crystal	system	functional	remark	result
isolated C⁰–Ir⁰ atom pair	lowest electronic state found, relative to the separate atoms	scalar-relativistic PBE0	not checked against measurements	two-body interaction energy at 0.5 Å separation 705.2 eV; two-body interaction energy at 0.6 Å separation 391.7 eV; two-body interaction energy at 0.7 Å separation 220.2 eV
an isolated pair of neutral Ca and V atoms	lowest electronic state found, relative to the separate atoms	scalar-relativistic LDA	not checked against measurements	two-body interaction energy at 0.5 Å separation 909.9 eV; two-body interaction energy at 0.6 Å separation 531.0 eV; two-body interaction energy at 0.7 Å separation 301.5 eV; two-body interaction energy at 0.8 Å separation 174.6 eV; two-body interaction energy at 0.9 Å separation 109.2 eV; two-body interaction energy at 1 Å separation 70.64 eV
isolated K⁰–As⁰ atom pair	lowest electronic state found, relative to the separate atoms	scalar-relativistic r2SCAN	not checked against measurements	two-body interaction energy at 1.8 Å separation 4.762 eV; two-body interaction energy at 2 Å separation 2.381 eV; two-body interaction energy at 2.2 Å separation 0.810 eV; two-body interaction energy at 2.4 Å separation -0.265 eV; two-body interaction energy at 2.6 Å separation -0.789 eV
isolated Sc⁰–Ag⁰ atom pair	lowest electronic state found, relative to the separate atoms	scalar-relativistic r2SCAN	not checked against measurements	two-body interaction energy at 0.25 Å separation 10173.5 eV; two-body interaction energy at 0.3 Å separation 6727.5 eV; two-body interaction energy at 0.35 Å separation 4518.6 eV; two-body interaction energy at 0.4 Å separation 3163.5 eV; two-body interaction energy at 0.45 Å separation 2285.3 eV; two-body interaction energy at 0.5 Å separation 1693.1 eV
isolated La⁰–Os⁰ atom pair	lowest electronic state found, relative to the separate atoms	scalar-relativistic CCSD(T)	not checked against measurements; less sure, as one determinant describes the pair poorly	two-body interaction energy at 0.8 Å separation 844.5 eV
isolated Ar⁰–Zn⁰ atom pair	lowest electronic state found, relative to the separate atoms	scalar-relativistic PBE0	not checked against measurements	two-body interaction energy at 1.1 Å separation 54.37 eV; two-body interaction energy at 1.2 Å separation 36.64 eV; two-body interaction energy at 1.3 Å separation 24.78 eV; two-body interaction energy at 1.4 Å separation 16.89 eV; two-body interaction energy at 1.5 Å separation 11.66 eV; two-body interaction energy at 1.6 Å separation 8.186 eV
isolated Fe⁰–Ta⁰ atom pair	lowest electronic state found, relative to the separate atoms	scalar-relativistic LDA	not checked against measurements	two-body interaction energy at 0.7 Å separation 667.1 eV; two-body interaction energy at 0.8 Å separation 365.2 eV; two-body interaction energy at 0.9 Å separation 204.5 eV
an isolated pair of neutral N and Ga atoms	lowest electronic state found, relative to the separate atoms	scalar-relativistic LDA	not checked against measurements	two-body interaction energy at 0.125 Å separation 10340.3 eV; two-body interaction energy at 0.15 Å separation 7447.4 eV; two-body interaction energy at 0.2 Å separation 4219.3 eV; two-body interaction energy at 0.25 Å separation 2632.2 eV; two-body interaction energy at 0.3 Å separation 1770.8 eV; two-body interaction energy at 0.35 Å separation 1235.8 eV
an isolated pair of neutral Na and Ag atoms	lowest electronic state found, relative to the separate atoms	scalar-relativistic LDA	not checked against measurements	two-body interaction energy at 1.1 Å separation 55.79 eV; two-body interaction energy at 1.2 Å separation 34.92 eV; two-body interaction energy at 1.3 Å separation 21.76 eV; two-body interaction energy at 1.4 Å separation 13.45 eV; two-body interaction energy at 1.5 Å separation 8.145 eV; two-body interaction energy at 1.6 Å separation 4.709 eV
isolated K⁰–Lu⁰ atom pair	lowest electronic state found, relative to the separate atoms	scalar-relativistic Hartree-Fock	not checked against measurements	two-body interaction energy at 0.7 Å separation 578.4 eV; two-body interaction energy at 0.8 Å separation 356.5 eV; two-body interaction energy at 0.9 Å separation 226.0 eV; two-body interaction energy at 1 Å separation 148.2 eV; two-body interaction energy at 1.1 Å separation 101.1 eV; two-body interaction energy at 1.2 Å separation 70.31 eV
isolated Ti⁰–Xe⁰ atom pair	lowest electronic state found, relative to the separate atoms	scalar-relativistic MP2	not checked against measurements; less sure, as one determinant describes the pair poorly	two-body interaction energy at 2 Å separation 5.417 eV
isolated P⁰–Zr⁰ atom pair	lowest electronic state found, relative to the separate atoms	scalar-relativistic PBE0	not checked against measurements	two-body interaction energy at 1.1 Å separation 72.04 eV; two-body interaction energy at 1.2 Å separation 45.80 eV; two-body interaction energy at 1.3 Å separation 29.22 eV; two-body interaction energy at 1.4 Å separation 18.14 eV; two-body interaction energy at 1.5 Å separation 10.48 eV; two-body interaction energy at 1.6 Å separation 5.126 eV
isolated N⁰–Hg⁰ atom pair	lowest electronic state found, relative to the separate atoms	scalar-relativistic CCSD(T)	not checked against measurements	two-body interaction energy at 1.8 Å separation 1.888 eV; two-body interaction energy at 2 Å separation 0.866 eV; two-body interaction energy at 2.2 Å separation 0.467 eV; two-body interaction energy at 2.4 Å separation 0.272 eV
isolated N⁰–Ar⁰ atom pair	lowest electronic state found, relative to the separate atoms	scalar-relativistic CCSD(T)	not checked against measurements	two-body interaction energy at 2.4 Å separation 0.422 eV; two-body interaction energy at 2.6 Å separation 0.191 eV; two-body interaction energy at 2.8 Å separation 0.079 eV; two-body interaction energy at 3 Å separation 0.026 eV
isolated K⁰–Ca⁰ atom pair	lowest electronic state found, relative to the separate atoms	scalar-relativistic CCSD(T)	not checked against measurements	two-body interaction energy at 1.1 Å separation 69.92 eV; two-body interaction energy at 1.2 Å separation 50.25 eV; two-body interaction energy at 1.3 Å separation 36.68 eV; two-body interaction energy at 1.4 Å separation 27.04 eV; two-body interaction energy at 1.5 Å separation 20.08 eV; two-body interaction energy at 1.6 Å separation 15.06 eV
isolated Mo⁰–Bi⁰ atom pair	lowest electronic state found, relative to the separate atoms	scalar-relativistic LDA	not checked against measurements; lacks spin-orbit coupling, which matters here	two-body interaction energy at 1.2 Å separation 129.5 eV; two-body interaction energy at 1.3 Å separation 86.53 eV; two-body interaction energy at 1.4 Å separation 57.97 eV; two-body interaction energy at 1.5 Å separation 38.72 eV; two-body interaction energy at 1.6 Å separation 24.93 eV; two-body interaction energy at 1.8 Å separation 8.687 eV
isolated Mo⁰–Pt⁰ atom pair	lowest electronic state found, relative to the separate atoms	scalar-relativistic r2SCAN	not checked against measurements; lacks spin-orbit coupling, which matters here	two-body interaction energy at 1.8 Å separation 1.204 eV; two-body interaction energy at 2 Å separation -2.213 eV; two-body interaction energy at 2.2 Å separation -3.098 eV
isolated Ni⁰–Lu⁰ atom pair	lowest electronic state found, relative to the separate atoms	scalar-relativistic CCSD(T)	not checked against measurements	two-body interaction energy at 1.5 Å separation 7.147 eV; two-body interaction energy at 1.6 Å separation 2.986 eV; two-body interaction energy at 1.8 Å separation -0.991 eV; two-body interaction energy at 2 Å separation -2.321 eV
isolated Ar⁰–Hg⁰ atom pair	lowest electronic state found, relative to the separate atoms	scalar-relativistic CCSD(T)	not checked against measurements	two-body interaction energy at 1.6 Å separation 17.21 eV; two-body interaction energy at 1.8 Å separation 8.806 eV; two-body interaction energy at 2 Å separation 4.650 eV; two-body interaction energy at 2.2 Å separation 2.499 eV; two-body interaction energy at 2.4 Å separation 1.346 eV; two-body interaction energy at 2.6 Å separation 0.715 eV
isolated C⁰–Re⁰ atom pair	lowest electronic state found, relative to the separate atoms	scalar-relativistic Hartree-Fock	not checked against measurements; lacks spin-orbit coupling, which matters here	two-body interaction energy at 1.4 Å separation 1.768 eV; two-body interaction energy at 1.5 Å separation -0.198 eV
isolated Ca⁰–W⁰ atom pair	lowest electronic state found, relative to the separate atoms	scalar-relativistic CCSD(T)	not checked against measurements	two-body interaction energy at 0.45 Å separation 2704.7 eV; two-body interaction energy at 0.5 Å separation 1937.6 eV; two-body interaction energy at 0.6 Å separation 1066.6 eV; two-body interaction energy at 0.7 Å separation 622.0 eV; two-body interaction energy at 0.8 Å separation 370.4 eV; two-body interaction energy at 0.9 Å separation 226.2 eV
isolated Sc⁰–Fe⁰ atom pair	lowest electronic state found, relative to the separate atoms	scalar-relativistic PBE0	not checked against measurements	two-body interaction energy at 0.2 Å separation 10221.9 eV; two-body interaction energy at 0.25 Å separation 6317.0 eV; two-body interaction energy at 0.3 Å separation 4050.2 eV; two-body interaction energy at 0.35 Å separation 2710.6 eV; two-body interaction energy at 0.4 Å separation 1895.2 eV; two-body interaction energy at 0.45 Å separation 1378.7 eV
isolated Zr⁰–Bi⁰ atom pair	lowest electronic state found, relative to the separate atoms	scalar-relativistic r2SCAN	not checked against measurements; r2SCAN's free Zr atom has a configuration that isn't the lowest in CCSD(T); lacks spin-orbit coupling, which matters here	two-body interaction energy at 1.1 Å separation 198.3 eV; two-body interaction energy at 1.2 Å separation 133.9 eV; two-body interaction energy at 1.3 Å separation 90.95 eV; two-body interaction energy at 1.4 Å separation 61.87 eV; two-body interaction energy at 1.5 Å separation 42.06 eV; two-body interaction energy at 1.6 Å separation 28.57 eV
isolated Cd⁰–I⁰ atom pair	lowest electronic state found, relative to the separate atoms	scalar-relativistic Hartree-Fock	not checked against measurements	two-body interaction energy at 0.35 Å separation 9370.0 eV; two-body interaction energy at 0.4 Å separation 6532.4 eV; two-body interaction energy at 0.45 Å separation 4750.6 eV; two-body interaction energy at 0.5 Å separation 3536.0 eV; two-body interaction energy at 0.6 Å separation 2012.3 eV; two-body interaction energy at 0.7 Å separation 1177.1 eV